First-principles data

compound  symmetry  case  method  result
Rh2P2SeS  P21  -  PET-OMAD-S+D3(BJ) (machine-learned potential)  bulk modulus 174 GPa
monoclinic YAg9Bi2  #12  neutral silver monovacancy (site 1 of 3), 36-atom simulation cell  r²SCAN  density of states within about 0.4 eV of the Fermi level 0.406 states/eV per atom